hybrid DFT (HSE06) gives an O vacancy with added H near the interface of HfO2 on Si(001) (6.5 Å into the amorphous HfO2 from interface 1, the upper (001) face of Si against HfO2) (remark: one site in one model; not checked against measurements) an Eb (>0 bound) vs. interstitial H at 6.9 Å in a-HfO₂, EF = E_CBM(Si) of 1.80 eV.